We ran r²SCAN on hexagonal TmPdSn (#189) and found that its calculated density is 10.40 g/cm^3, its energy relative to the most stable decomposition products is -103 meV atom⁻¹ and its N(E$_{F}$) is 0.37 per eV per atom.

We ran r²SCAN on orthorhombic La$_{2}$Au$_{3}$Ge (#69) and found that its calculated density is 10.82 g/cm^3, its energy relative to the most stable decomposition products is 19 meV atom⁻¹, its cohesive energy is 4.57 eV atom⁻¹ and its N(E$_{F}$) is 0.56 per eV per atom.

When orthorhombic Zr$_{3}$CoP$_{2}$ (#62) is calculated with r²SCAN, the calculated density is 6.53 g/cm^3, the energy relative to the most stable decomposition products is 8 meV atom⁻¹ and the N(E$_{F}$) is 0.56 per eV per atom.

When Ag18MnN6Se5O18 (P1) is calculated with HSEsol, the calculated density is 6.60 g/cm^3 and the energy relative to the most stable decomposition products is 377 meV atom⁻¹.

When monoclinic KLiCdO$_{2}$ (#12) is calculated with r²SCAN, the calculated density is 4.33 g/cm^3, the energy relative to the most stable decomposition products is 7 meV atom⁻¹ and the cohesive energy is 3.33 eV atom⁻¹.

We ran r²SCAN on trigonal CaAl$_{2}$Ge$_{2}$ (#164) and found that its calculated density is 3.69 g/cm^3, its energy relative to the most stable decomposition products is -121 meV atom⁻¹ and its N(E$_{F}$) is 0.05 per eV per atom.

When tetragonal Cs$_{2}$Ag$_{2}$TiS$_{4}$ (#132) is calculated with r²SCAN, the calculated density is 4.31 g/cm^3, the energy relative to the most stable decomposition products is -58 meV atom⁻¹ and the cohesive energy is 3.82 eV atom⁻¹.

We ran r²SCAN on triclinic CuHf$_{15}$O$_{32}$ (#1) and found that its calculated density is 10.13 g/cm^3, its energy relative to the most stable decomposition products is 66 meV atom⁻¹ and its cohesive energy is 7.49 eV atom⁻¹.